DFT results

GB diffusion of B in the Σ5 (310)[001] symmetric tilt GB of fcc Ir; RPBE (remark: the same calculation in r2SCAN missed its lab check); diffusion barrier of interstitial B along [001]: 1.02 eV; diffusion barrier of interstitial B along [1-30]: 0.95 eV
B diffusion along the Σ5 (310)[001] symmetric tilt grain boundary in bcc Mo; r²SCAN (remark: this method missed its lab check); diffusion barrier of interstitial B along [001]: 2.20 eV; diffusion barrier of interstitial B along [1-30]: 2.20 eV
B diffusion in bulk Ru; RPBE (remark: the same calculation in r2SCAN missed its lab check); ΔEm, B interstitial: 1.67 eV